First-principles data

With PBEsol ΔSCF on r2SCAN+rVV10 geometries, we obtain for a surface Hf atom (bonded to 6 O, and to Cl of the adsorbate; 3.9 Å below the adsorbate-free surface's top heavy atom) beside intact adsorbed ZrCl4 on amorphous HfO2 with 6.7 F atoms/nm² (adsorption density 0.84 nm⁻²) (remark: its lab check passed, but had no case like this; one small patch, and a learned potential made the glass; the surface is metastable, as it has a lower form; a bond of the surface opens; less sure for a transition metal in a compound) a binding energy offset of the hafnium 4f7/2 photoemission peak from the substrate's own peak of 0.51 eV.